First-principles data

At the r²SCAN level, intermetallic HfTa3Nb4 in P4/mmm shows an electronic density of states near the Fermi level (within about 0.2 eV) of 1.493 states/eV per atom. At the r²SCAN level, La4Y2O9 in P-3m1 shows a mean atomic volume of 15.5 Å^3/atom.